1. monoclinic ZrO2 (P21/c), Ge_{Zr}–Hf_{Zr} complex, net charge -2 e: r²SCAN (remark: such values missed their lab check) initial-state O 1s binding-energy shift from the perfect crystal (one atom 3.3 Å from the defect's centre) -0.24 eV, initial-state O 1s binding-energy shift from the perfect crystal (one atom 3.5 Å from the defect's centre) -0.80 eV, initial-state O 1s binding-energy shift from the perfect crystal (one atom 3.7 Å from the defect's centre) -0.24 eV, initial-state O 1s binding-energy shift from the perfect crystal (one atom 3.8 Å from the defect's centre) -0.78 eV, initial-state O 1s binding-energy shift from the perfect crystal (one atom 4.2 Å from the defect's centre) -0.79 eV, initial-state O 1s binding-energy shift from the perfect crystal (one atom 5.9 Å from the defect's centre) -0.46 eV
2. Mo(110)-(2×1)-O with O in threefold hollows at half-monolayer coverage, band of the antisymmetric Mo-O stretch of O bonded to three Mo and Si (the higher in wavenumber of 2 such; one mode per cell) at the reacting site after the step SiMe3(NMe2) → SiMe3* + NMe2*, supercell cross-section 1.1 nm²: GGA-PBEsol (remark: the product may have lower forms) mean length of the stretching bonds 2.131 Å
3. gas-phase oxygen transfer Ir(hfac)(CO)2 + N2O → IrO(hfac)(CO)2 + N2, hfac: hexafluoroacetylacetonate: r²SCAN-D4//ωB97X-D3(BJ) (remark: the same calculation in ωB97M-V missed its lab check on transition metals' reaction enthalpies) reaction enthalpy at 298 K 40.6 kJ/mol
4. amorphous oxide of In and Zn in the atomic ratio 1:1, Zn atom (bonded to 4 O; 2.43 Å from the defect) at interstitial H (charge -1; as a hydroxyl; nearest metals Zn at 2.4 Å, Zn at 2.5 Å, Zn at 2.6 Å, Zn at 2.8 Å and In at 3.3 Å): HSE06 on r²SCAN geometries (remark: such values missed their lab check; a learned potential made the glass; it may ionize in a larger cell; metals trap two of the electrons, and in HSE06 such forms are almost never as stable as charge +1) quadrupole coupling C_Q of ⁶⁷Zn -29.3 MHz
5. Fe(110) surface with an adatom, reaction Fe(CH3COO)* → Fe(CH3COO)(g) at the added Fe atom (originally bonded to 4 Fe), 1.44 nm^2 surface supercell: rev-vdW-DF2//r²SCAN+rVV10 (remark: not checked against measurements; a state may be metastable) desorption energy of the etch product 4.67 eV
6. O_i near the a-HfO2/a-InGaZnO4 interface, a-InGaZnO4, 0.7 Å from interface 2, neighbours 1 Hf + 1 In + 1 O at q = +1, 2 Hf + 1 In at q = -2: HSE06 (remark: one site in one model) net spin moment (charge state -1) 1 μB, length of the O atom's shortest bond, to In (charge state -1) 2.129 Å, intrinsic atomic orbital (IAO) charge of the O atom (charge state -1) -0.62 e, largest Hirshfeld spin of one atom, on O (charge state -1) 0.50 μB
7. β-Si3N4(0001) with 6.0 NH2 and 6.0 NH per nm², C atom (in a molecule with no bond to the surface; bonded to 3 H and O; one of 3 alike) of intact adsorbed SiPh(OMe)3, coverage 0.67 per nm²: r²SCAN+rVV10 bond length C-H 1.09 Å, bond length C-O 1.43 Å, height above the adsorbate-free surface's top heavy atom 2.8 Å
8. SiH2Cl2* → SiH2Cl* + Cl* step on TaSi2(10-12) with Si termination and 9.2 Cl per nm² preadsorbed, cell cross-section 1.53 nm^2: harmonic transition-state theory on optB88-vdW//rev-vdW-DF2 (remark: the same calculation in rev-vdW-DF2 missed its lab check on clean surfaces' barriers; the surface itself rearranges; the layer rearranges into a higher form than its reference, and a lower one may exist; an adsorbed state may be short-lived; the layer has a lower arrangement that the search missed; counts from the reactant's rearranged layer; the top may be too high, as its layer is in a higher form than the reactant's; may include a further rebuilding of the surface; the layer is metastable; only an estimate, as no saddle converged) log10 of the backward rate constant in s⁻¹ (300 °C, per site at unit coverages) -3.4